Simulation summary

With r²SCAN+U, we obtain for CeU4O10 (R-3m) a magnetic moment on the cerium atom of 0.61 μ_B.

Calculations on TaCo2Pd (P4/mmm) with r2SCAN yield a magnetic moment on the tantalum atom of -0.30 μ_B and a magnetic moment on the cobalt atom of 0.78 μ_B.

Calculations on BaPaUO6 (P-31c) with r2SCAN yield a magnetic moment on the uranium atom of 0.89 μ_B.

Calculations on Tl3AcNp2Te6 (C2/m) with r²SCAN+rVV10 yield a magnetic moment on the neptunium atom of 3.85 μ_B.